DFT results

a Ga dangling bond (backed by three N) with added H near the interface of SiO2 on GaN(1-100), 0.6 Å into the GaN from interface 1 / r²SCAN (remark: one site in one model; shallow levels aren't counted; a lower structure may be missing; the passivant doesn't stay bonded at the defect; the defect moves or rebonds away from this site) / stable charge with the Fermi level at the VBM of GaN 2 e / stable charge with the Fermi level at the CBM of GaN 0.00 e
an O vacancy with added H near the interface of Al2O3 on GaN(0001), 0.8 Å into the amorphous Al2O3 from interface 1, the Ga face, (0001), of GaN against Al2O3 / r²SCAN (remark: one site in one model; shallow levels aren't counted; the passivant doesn't stay bonded at the defect; includes a wider rearrangement of the stack; its depth differs with its charge) / stable charge with the Fermi level at the VBM of GaN 3 e / stable charge with the Fermi level at the CBM of GaN 1 e
N vacancy near the interface of Si<sub>3</sub>N<sub>4</sub> on the polar faces of GaN, a-Si<sub>3</sub>N<sub>4</sub>/GaN(0001) Ga-face, interface 1, 1.2 Å into the a-Si<sub>3</sub>N<sub>4</sub>, site bonded to 1 Ga and 2 Si / TASK (remark: one site in one model; shallow levels aren't counted) / stable charge with the Fermi level at the VBM of GaN 3 e / stable charge with the Fermi level at the CBM of GaN -1 e